DFT results

LuLi$_3$I$_6$ (space group C2, monoclinic) was studied in r2SCAN+rVV10, where its formation energy equals -1.43 eV per atom. Within r2SCAN meta-GGA, Rh$_5$VTi$_2$ (space group Pbam, orthorhombic) is found to have a formation energy of -0.71 eV per atom. Within r2SCAN meta-GGA, InCoLa$_3$ (space group R$\bar{3}$c, rhombohedral) is found to have a formation energy of -0.30 eV per atom. K$_2$CaCr$_2$O$_8$·2H$_2$O (space group P$\bar{1}$, triclinic) was studied in r2SCAN meta-GGA, where its formation energy equals -1.92 eV per atom. Within r2SCAN+rVV10, SrEu2SbBr3 (space group P4/mmm) is found to have a formation energy of -1.96 eV per atom. TcCs$_2$Br$_2$Cl$_4$ (space group C2/m, monoclinic) was studied in r2SCAN+rVV10, where its formation energy equals -1.62 eV per atom. Within r2SCAN meta-GGA, NiMnSrP$_2$ (space group I$\bar{4}$m2, tetragonal) is found to have a formation energy of -0.90 eV per atom. Within r2SCAN meta-GGA, Y2Ti2GeSi (space group P4mm) is found to have a formation energy of -0.78 eV per atom. Within r2SCAN meta-GGA, InZnSr$_2$ (space group P4/mmm, tetragonal) is found to have a formation energy of -0.36 eV per atom. WAl$_6$Ca$_4$O$_{16}$ (space group I$\bar{4}$, tetragonal) was studied in r2SCAN meta-GGA, where its formation energy equals -3.19 eV per atom. V3MnFe2 (space group Cmmm) was studied in r2SCAN meta-GGA, where its formation energy equals -0.12 eV per atom. MoY$_2$Ba$_3$O$_9$ (space group C2/c, monoclinic) was studied in r2SCAN meta-GGA, where its formation energy equals -3.19 eV per atom. Al$_2$Ir$_2$CoCrZr$_2$ (space group P$\bar{4}$m2, tetragonal) was studied in r2SCAN meta-GGA, where its formation energy equals -0.75 eV per atom. K$_2$AtBr (space group R$\bar{3}$m, rhombohedral) was studied in r2SCAN+rVV10, where its formation energy equals -1.72 eV per atom. Within r2SCAN meta-GGA, Zr$_4$HfGe$_4$ (space group P4$_1$2$_1$2, tetragonal) is found to have a formation energy of -0.90 eV per atom. Within r2SCAN meta-GGA, MgZn (space group Cmmm) is found to have a formation energy of -0.08 eV per atom. As measured, MgZn (phase not stated) has a formation enthalpy of -17.6 kJ/mol. Bi$_2$DyK$_3$Se$_6$ (space group C2/m, monoclinic) was studied in r2SCAN+rVV10, where its formation energy equals -1.30 eV per atom. Within r2SCAN meta-GGA, CuPdRhMn (space group Pma2, orthorhombic) is found to have a formation energy of -0.25 eV per atom. CuLi$_3$At$_4$ (space group I$\bar{4}$2m, tetragonal) was studied in r2SCAN+rVV10, where its formation energy equals -0.83 eV per atom. Within r2SCAN meta-GGA, FeTi$_2$ (space group Cmcm, orthorhombic) is found to have a formation energy of -0.12 eV per atom. Mg$_2$Ca$_6$N (space group Fm$\bar{3}$m, cubic) was studied in r2SCAN meta-GGA, where its formation energy equals -0.36 eV per atom. HfTiS4 (space group C2/m) was studied in r2SCAN+rVV10, where its formation energy equals -1.64 eV per atom. SnZrCo$_2$ (space group P6$_3$/mmc, hexagonal) was studied in r2SCAN meta-GGA, where its formation energy equals -0.31 eV per atom. Ce2RuRh3P4 (space group P-4m2) was studied in r2SCAN meta-GGA, where its formation energy equals -1.21 eV per atom.